YAg7Ga5 in Imm2, #44 by DFT-r2SCAN => Ga 4p PDOS per atom integrated over occupied states 2.5, occupied Ga 4p band centre relative to E_F -3.92 eV
Hf2NiPt9 in P4/mmm, #123 by DFT-r2SCAN => modulus of the Ni atomic spin moment with SO coupling 1.30 Bohr magnetons
K6BrF5 in C2/m, #12 by r²SCAN + spin-orbit coupling => VB split-off energy 0.38 eV, spin splitting ΔE_VB 0.00 meV, spin-splitting coefficient α_VB 0.00 eV Å, conduction-band spin splitting 0.00 meV, conduction band spin splitting parameter α_c 0.00 eV Å
CaFeSi in Cmme, #67 by r²SCAN+rVV10 => V/N 19.0 A^3/atom